DFT results

Within GGA-PBE, trigonal MoReS₃Se (space group P3m1) (remark: doubtful: it includes the strain energy of another functional's geometry) is found to have an energy of formation of -0.52 eV/atom. Within GGA-PBE, hexagonal Co₄GeSi (space group P6̄m2) (constrained to the Pd₄GeSi lattice) is found to have a density of states within about 0.2 eV of the Fermi level of 1.740 states/eV per atom, a spin polarisation near the Fermi level of -67.08 % and a largest spin moment on one atom of 1.639 μB. cubic hafnium (space group Im3̄m) was studied in GGA-PBE, where its density of states within about 0.2 eV of the Fermi level equals 1.908 states/eV per atom and its energy relative to the hcp structure equals 182.1 meV/atom. monoclinic GeTe₃O (space group Cm) was studied in rev-vdW-DF2, where its volume equals 27.1 Å³/atom. Within MACE-MPA-0 (machine-learned potential), PbSi9 (space group I-4m2) (remark: without LO-TO splitting) is found to have a top optical phonon of 413 cm-1. Within GGA-PBEsol, monoclinic Pd₄GeSi₃ (space group Pm) (under uniaxial strain of -1% in the [100] direction) is found to have a density of states within about 0.2 eV of the Fermi level of 0.260 states/eV per atom. Within GGA-PBE, monoclinic W₃Mo₂CrN₆ (space group C2/m) is found to have a density of states within about 0.4 eV of the Fermi level of 0.465 states/eV per atom, a spin polarisation near the Fermi level of 12.84 % and a largest spin moment on one atom of 1.996 μB. Within MACE-MPA-0 (machine-learned potential), rhombohedral ZnPtAs₂ (space group R3m) is found to have a volume of 23.2 Å³/atom.